Calculations on H_i in Ta4N5 in I4/m (additional low-lying site, H in 1-fold N coordination, offset by 1.22 Å from the nearest unrelaxed N position) with r2SCAN (remark: not checked against measurements) yield a relative energy (above r2SCAN's most stable site, which has H next to 1 N; without zero-point energy) of 0.00 eV. With r2SCAN+rVV10 on rescaled r2SCAN geometries, we obtain for P_i in titanium disilicide in Cmcm (non-ground-state site, P occupying an Si site and displacing that Si, CN 3 Si / 4 Ti, host Si off lattice sites, d = 0.35 Å to nearest ideal Si site) (remark: not checked against measurements; the lowest interstitial has a host atom off its site, which may take a high barrier to reach) a relative energy (above r2SCAN's most stable site, which has P next to 2 Si and 6 Ti, host Si displaced off the lattice sites; without zero-point energy) of 0.13 eV. With PBEsol on rescaled r2SCAN geometries, we obtain for I_i in platinum in Fm-3m (additional low-lying site, I in 6-fold Pt coordination, offset by 1.97 Å from the nearest unrelaxed Pt position) (remark: not checked against measurements; run without spin, though r2SCAN would give the crystal moments; the small cell strains the interstitial, raising its energy) a relative energy (above r2SCAN's most stable site, which has I next to 9 Pt, host Pt displaced off the lattice sites; without zero-point energy) of 0.03 eV. With RPBE on rescaled r2SCAN geometries, we obtain for P_i in iridium monosilicide in Pnma (a further low-energy defect structure, host Si dislodged to an off-lattice position by P taking its site, 6 Ir and 2 Si around the P atom, which lies 0.06 Å from the closest ideal Si site) (remark: not checked against measurements; the lowest interstitial has a host atom off its site, which may take a high barrier to reach) a relative energy (above r2SCAN's most stable site, which has P next to 6 Ir and 2 Si, host Si displaced off the lattice sites; without zero-point energy) of 0.11 eV. Calculations on Cl_i in trinickel silicide in Pm-3m (a further low-energy defect structure, host Ni shifted out of lattice positions, 6 Ni and 2 Si around the Cl atom, which lies 1.24 Å from the closest ideal Ni site) with r2SCAN+rVV10 on rescaled r2SCAN geometries (remark: not checked against measurements; the small cell strains the interstitial, raising its energy) yield a relative energy (above r2SCAN's most stable site, which has Cl next to 6 Ni; without zero-point energy) of 0.01 eV. With PBEsol on rescaled r2SCAN geometries, we obtain for He_i in Ru2Al3 in I4/mmm (additional low-energy He_i geometry, neighbours Al ×1 and Ru ×1, nearest pristine-lattice Al site at 1.14 Å) (remark: not checked against measurements) a relative energy (above r2SCAN's most stable site, which has He next to 2 Ru; without zero-point energy) of 0.16 eV. Calculations on interstitial C in Nb2N in P-31m (another low site, C takes a site of N and pushes that atom out, C next to 6 Nb and 1 N, host N displaced off the lattice sites, 0.14 Å from the nearest ideal N site) with PBEsol on rescaled r2SCAN geometries (remark: not checked against measurements; the lowest interstitial has a host atom off its site, which may take a high barrier to reach) yield a relative energy (above r2SCAN's most stable site, which has C next to 6 Nb, host N displaced off the lattice sites; without zero-point energy) of 0.04 eV. With PBEsol on rescaled r2SCAN geometries, we obtain for interstitial N in Ni2Al3 in P-3m1 (another low site, N next to 4 Al, host Ni displaced off the lattice sites, 1.32 Å from the nearest ideal Ni site) (remark: not checked against measurements; the lowest interstitial has a host atom off its site, which may take a high barrier to reach) a relative energy (above r2SCAN's most stable site, which has N next to 4 Al, host Ni displaced off the lattice sites; without zero-point energy) of 0.01 eV.